First-principles data

According to SG4, Hg2Ir3Mo2Ni (I4mm, #107) has a density of states within about 0.4 eV of the Fermi level of 0.595 states/eV per atom and an energy of mixing from HgMoIr2 and HgMoNi2 in the P4/mmm structure of 0.261 meV/atom. At the GGA-PBEsol level, the (1 1 0) Cr2RuV3 surface (P4/mmm, #123) (6.2-Å-thick slab) shows a surface energy of 3.37 J/m2. At the r2SCAN meta-GGA level, Br substituting for C in Nb2AlC MAX phase (P63/mmc) (1 in 8) shows a lattice constant a of 3.117 Å, a lattice constant c of 14.29 Å, a mean distance from the doped site to its 6 nearest neighbours of 2.482 Å and a change in volume per atom of 3.237 %. According to GGA-PBEsol, Al4SSeSi2 (I-4, #82) has an energy of formation of -0.30 eV/atom.